Task: estimate the DFT-PBEsol result for WPt₆Zn [No. 123].
Answer: cell volume per atom 14.8 Å^3/atom

Q: What does vdW-DF-cx give for VPtS₃Se [No. 6] (using the SnPtS₃Se cell parameters)?
A: The net magnetic moment μ is 0.18 μB/atom.

Q: What does WC give for FePt₆Pd [No. 123]?
A: The net magnetic moment μ is 0.56 μB/atom.

Task: estimate the DFT-PBEsol result for ZrCu₃S₄ [No. 215] (-1% equibiaxial strain in (001)).
Answer: DOS within ~0.2 eV of E_F 0.933 states/eV per atom, strain energy per atom 1.648 meV atom⁻¹ and mean in-plane normal stress in the tension-positive convention -1.004 GPa

Task: estimate the MACE-MPA-0 (machine-learned potential) result for Sc4ZrS [C2/c].
Answer: cell volume per atom 23.1 Å^3/atom

Q: What does DFT-HSE06 give for TaAu₆Sb [No. 123] (using the TaPd₆Sb cell parameters)?
A: The calculated E_gap is 0.00 eV.

Task: estimate the GFN1-xTB (tight binding) result for IrRh₇ [No. 225].
Answer: lowest Γ-point phonon frequency excluding acoustic modes (imaginary reported as negative) 101.5 cm-1

Q: What does r2SCAN+rVV10 give for C₁₂H₄I₄Se₂S₄ [No. 2]?
A: The lattice parameter a is 7.390 Å, the lattice parameter b is 8.354 Å, the c-axis length is 8.868 Å, the density is 3.432 g/cm3 and the mean distance to the closest neighbouring atom is 1.495 Å.

Q: What does DFT-r2SCAN give for Na2CaGe [Fm-3m]?
A: The effective mass of electrons is 0.29 m₀.

Task: estimate the DFT-r2SCAN result for LiKSO4 [I-4] (remark: doubtful).
Answer: hole effective mass (harmonic mean over directions) 7.452 m₀

Q: What does WC give for VAu₆Cu [No. 123] (remark: doubtful: it includes the strain energy of another functional's geometry)?
A: The formation energy is 0.03 eV per atom.

Task: estimate the DFT (LDA) result for Ag₄Mg₅Tl [No. 123] (biaxially strained by +4.5% in the (001) plane, cell otherwise fixed).
Answer: DOS within ~0.2 eV of E_F 0.316 states/eV per atom